Calculated properties

crystal & system & method & remark & result \\
\hline
amorphous In-Ga-O with In:Ga = 3:1 & O atom (bonded to 4 In; 3.62 Å from the defect) at an O vacancy holding two H (charge 0; as two H on metals; the missing O was bonded to 2 In and 2 Ga; nearest metals Ga at 2.1 Å, In at 2.1 Å, Ga at 2.2 Å, In at 2.5 Å and Ga at 3.3 Å) & r2SCAN & such values missed their lab check; a learned potential made the glass & ¹⁷O QCC (C_Q) -1.76 MHz; asymmetry parameter of the nuclear quadrupole interaction 0.83 \\
amorphous InGaZnO4 of low density (5.24 g/cm³) & O atom (bonded to 2 In and 1 Ga; 3.89 Å from the defect) at interstitial H (charge -1; as a hydroxyl; nearest metals Zn at 2.5 Å, In at 2.7 Å, In at 2.9 Å, Zn at 3.0 Å and In at 3.4 Å) & r2SCAN & such values missed their lab check; a learned potential made the glass; the structure isn't a minimum in HSE06; it may ionize in a larger cell; metals trap two of the electrons, and in HSE06 such forms are almost never as stable as charge +1 & ¹⁷O QCC (C_Q) 6.36 MHz; asymmetry parameter of the nuclear quadrupole interaction 0.21 \\
a-InGaZnO (In:Ga:Zn = 3:1:2) & O atom (bonded to 2 In, 1 Ga and 1 Zn; to 1 In, 1 Ga and 1 Zn without the defect; 3.10 Å from the defect) at an O vacancy (charge 0; the missing O was bonded to 2 In and 1 Ga; nearest metals In at 1.5 Å, In at 1.6 Å, Ga at 2.9 Å, Ga at 3.1 Å and In at 3.4 Å) & LAK on r2SCAN geometries & such values missed their lab check; a learned potential made the glass; it may ionize in a larger cell; includes a lasting rearrangement of the glass & ¹⁷O QCC (C_Q) 2.13 MHz \\
amorphous Ga-Zn-O with Ga:Zn = 5:1 & O atom (bonded to 2 Ga and 2 Zn at 1.91 to 2.06 Å), defect-free, melt-quenched sample 2 & LAK on r2SCAN geometries & such values missed their lab check; a learned potential made the glass & ¹⁷O QCC (C_Q) 2.99 MHz \\
a-InGaZnO (In:Ga:Zn = 2:1:1) & O atom (bonded to 3 In and 1 Zn; 2.69 Å from the defect) at an O vacancy holding two H (charge +2; as one H on metal and a hydroxyl; the missing O was bonded to 3 In and 1 Zn; nearest metals Zn at 1.8 Å, In at 2.1 Å, In at 2.4 Å, In at 2.4 Å and Ga at 3.8 Å) & LAK on r2SCAN geometries & such values missed their lab check; a learned potential made the glass & ¹⁷O QCC (C_Q) 2.54 MHz \\
glassy Ga$_2$O$_3$ & O atom (bonded to 3 Ga at 1.82 to 2.04 Å), defect-free, melt-quenched sample 1 & r2SCAN & such values missed their lab check; a learned potential made the glass & ¹⁷O QCC (C_Q) 4.79 MHz; asymmetry parameter of the nuclear quadrupole interaction 0.73 \\
amorphous In-Ga oxide (In:Ga = 1:5) & O atom (bonded to 3 Ga; 3.22 Å from the defect) at an O vacancy (charge 0; the missing O was bonded to 4 Ga; nearest metals Ga at 1.3 Å, Ga at 1.6 Å, Ga at 2.3 Å, Ga at 2.3 Å and Ga at 3.4 Å) & r2SCAN & such values missed their lab check; a learned potential made the glass & ¹⁷O QCC (C_Q) 5.88 MHz; asymmetry parameter of the nuclear quadrupole interaction 0.22 \\
amorphous In-Ga-O with In:Ga = 2:1 & O atom (bonded to 2 In and 1 Ga; 3.19 Å from the defect) at an O vacancy (charge +2; the missing O was bonded to 2 In and 2 Ga; nearest metals Ga at 2.2 Å, In at 2.6 Å, In at 2.7 Å, Ga at 2.7 Å and Ga at 3.4 Å) & r2SCAN & such values missed their lab check; a learned potential made the glass & ¹⁷O QCC (C_Q) 3.85 MHz; asymmetry parameter of the nuclear quadrupole interaction 0.18 \\
a-InGaZnO (In:Ga:Zn = 4:2:3) & O atom (bonded to 1 In and 2 Zn; to 2 In and 2 Zn without the defect; 1.88 Å from the defect) at interstitial H (charge -1; as a hydroxyl; nearest metals Zn at 2.5 Å, In at 2.5 Å, In at 2.5 Å, In at 2.7 Å and Zn at 2.9 Å) & HSE06 on r2SCAN geometries & such values missed their lab check; a learned potential made the glass; it may ionize in a larger cell; metals trap two of the electrons, and in HSE06 such forms are almost never as stable as charge +1 & ¹⁷O QCC (C_Q) -2.10 MHz \\
amorphous In-Zn-O with In:Zn = 1:1 & O atom (bonded to 1 In and 3 Zn; 3.25 Å from the defect) at interstitial H (charge +1; as a hydroxyl; nearest metals Zn at 2.5 Å, Zn at 2.5 Å, In at 2.8 Å, In at 2.9 Å and In at 3.1 Å) & HSE06 on r2SCAN geometries & such values missed their lab check; a learned potential made the glass & ¹⁷O QCC (C_Q) -2.18 MHz \\
a-InGaZnO (In:Ga:Zn = 2:1:2) & O atom (bonded to 2 In and 1 Zn at 2.06 to 2.12 Å), defect-free, melt-quenched sample 1 & r2SCAN & such values missed their lab check; a learned potential made the glass & ¹⁷O QCC (C_Q) -3.00 MHz; asymmetry parameter of the nuclear quadrupole interaction 0.39 \\
amorphous In-Ga-O with In:Ga = 1:2 & O atom (bonded to 1 In and 2 Ga at 1.90 to 2.06 Å), defect-free, melt-quenched sample 1 & r2SCAN & such values missed their lab check; a learned potential made the glass & ¹⁷O QCC (C_Q) 5.35 MHz; asymmetry parameter of the nuclear quadrupole interaction 0.30 \\